Calculated properties

When MgZrIrIn [F-43m] is calculated with GGA-PBEsol, the volume per atom is 17.6 A^3/atom.

When AlAsSiSe [P3m1] is calculated with r²SCAN+D3(BJ) (remark: doubtful: two programs disagree under rev-vdW-DF2), the c-axis length is 7.998 Å.

When Ti3Pt2NiGa3 [P-62m] is calculated with rev-vdW-DF2 (remark: doubtful: it includes the strain energy of another functional's geometry), the enthalpy of formation is -0.75 eV per atom.

We ran HSE06 on γ-Ge3N4 [Fd-3m] (-1% uniaxial strain along [001]) and found that its theoretical energy band gap is 3.39 eV.

We ran r²SCAN on CuHg2GaTe3S [P1] and found that its ω_max(Γ) of the simulation cell is 311.2 cm^-1 and its energy of mixing ΔE_mix (reference states: CuHg2GaTe4 and CuHg2GaS4, both in space group I-4) is 18.45 meV/atom.

We ran LDA on Ta2VIr3Rh3Zn3 [Imm2] (remark: doubtful: it includes the strain energy of another functional's geometry) and found that its energy of mixing ΔE_mix (reference states: TaIrRhZn and VIrRhZn, both in space group I-4m2) is 0.752 meV/atom.

We ran HSE06 on Zn4AsPN6 [Cm] (+1% biaxial strain in the (010) plane) and found that its theoretical lowest direct bandgap is 3.801 eV.

When Ag2CuAl3 [Cmmm] is calculated with HSE12s, the volume per atom is 15.9 A^3/atom.

When Pt7Ag [Fm-3m] (at the lattice parameters of Pt7Ni) is calculated with N12, the theoretical energy band gap is 0.00 eV.

When CdHgZn2S4 [Cm] (P = 2 GPa) is calculated with HSE06 (remark: without LO-TO splitting), the highest phonon wavenumber at q = 0 (without LO–TO splitting) is 328 cm^-1.

When yttrium orthoaluminate [R-3c] (-1.2% isotropic strain within the (0001) plane) is calculated with PET-MAD-S 1.6 (machine-learned potential), the E(ε) − E(0) is 4.705 meV/atom and the mean in-plane stress σ∥ (positive = tensile) is -6.183 GPa.

We ran GGA-PBEsol on Pd3Ge2 [P-3m1] and found that its volume per atom is 16.0 A^3/atom.

We ran GGA-PBEsol on MgLa2GeO6 [C2/m] and found that its theoretical energy band gap is 3.91 eV.

When ScCdPd4 [F-43m] is calculated with optB88-vdW, the average DOS within approximately ±0.2 eV of the Fermi level is 0.408 states/eV per atom.

We ran GGA-PBEsol on Ga5N3As2 [R3m] (+2% isotropic strain within the (10-10) plane) and found that its theoretical energy band gap is 0.00 eV.

When ScGaAl2O6 [R3m] is calculated with r²SCAN+D3(BJ), the theoretical lowest direct bandgap is 3.920 eV.

When NaSnAs [P63mc] is calculated with PBEsol+D3, the volume per atom is 26.1 A^3/atom.

We ran GGA-PBEsol on ZnBiS2Cl [C2/m] and found that its Debye temperature from elastic constants is 257.4 K.

When chalcopyrite cadmium tin phosphide [I-42d] is calculated with r²SCAN, the volume per atom is 25.5 A^3/atom.

We ran GGA-PBEsol on TiCr2CN2 [P3m1] and found that its magnetic moment is 0.04 μ_B/atom.

When Mg2ScPd3 [P4/mmm] is calculated with r²SCAN, the lattice constant a is 3.241 Å, the c-axis length is 9.423 Å, the crystallographic density Dx is 6.926 g/cc and the average nearest-neighbor distance is 2.771 Å.

We ran r²SCAN+D3(BJ) on TiAs2O6H2 [P-3] (on the lattice of TiAs2O6F2) and found that its theoretical energy band gap is 3.57 eV.

When Y3C2 [P-3m1] is calculated with r²SCAN+SOC, the enthalpy of formation is -0.49 eV per atom.

When Sc2Cu3Zn [P-3m1] is calculated with HSE06 (remark: without LO-TO splitting), the highest phonon wavenumber at q = 0 (without LO–TO splitting) is 244 cm^-1.